First-principles data

With transition-state theory on r2SCAN+rVV10 (no better than guessing on published processes), we obtain for the initial uptake of HfI4 after the inhibitor 3-hexyne (100 Pa; a layer with a one-molecule gap in each cell wherever it stays) on clean W(110) surface versus an a-SiO2 surface with 4.1 OH groups per nm² (precursor pressure of 10 Pa) (remark: this method missed its lab check on sticking probabilities; first steps on ideal surfaces, not a film's selectivity; one patch of a glass that a learned potential made; the reference surface relaxed to a lower form; the slab has a lower form; this approach missed its lab check on selectivity; uptake on W(110) may be too high) a log10 of the uptake rate ratio of W(110) to SiO2 at 150 °C of 0.0, a log10 of the uptake rate ratio of W(110) to SiO2 at 250 °C of 0.0 and a log10 of the uptake rate ratio of W(110) to SiO2 at 350 °C of 0.0.